ordered Hg0.5Cd0.5O (I-42d) by r2SCAN => formation energy from the elements -0.7 eV per atom
Fe5Sn (P-3m1) by r2SCAN => average vacancy-set energy 0.68 eV
CrCsF4 (P-62m) by r2SCAN+U => highest magnetic moment on any atom 2.35 μB, Js 0.00 T, min(E_non-FM) − EFM -17 meV per magnetic atom
Ti16Sn3VO40 (P1) by r2SCAN => bulk modulus 191 GPa